Calculated properties

Formula, System, Functional, Remark, Result
W substituting for Si at the coincidence interface of tetragonal WSi2(110) with Si-terminated 3C-SiC(111), "1 antisite/0.71 nm², 4:9 surface-cell match, twist angle 0.2°, strain in SiC of -1.7% and -2.5%", r2SCAN meta-GGA, "not checked against measurements; an idealized interface, with no sites tried inside the SiC", "free-surface segregation energy in WSi2, antisite on the WSi2 fracture surface, referenced to a bulk substitutional site (negative if bound) -3.49 eV"
Al_Si substitutional defect at the coincidence-site interface of tetragonal-phase WSi2(110) and Ti-terminated TiN(111), "solute coverage 1 atom per 0.71 nm², 4:9 coincidence cell, 0.2° rotation, TiN strained 1.2% and 0.4%", r2SCAN meta-GGA, "not checked against measurements; an idealized interface, with no sites tried inside the TiN; the conductor would break within itself first", "bulk-to-surface segregation energy (substitutional in WSi2 to the TiN fracture face, negative when the surface is preferred) 1.34 eV"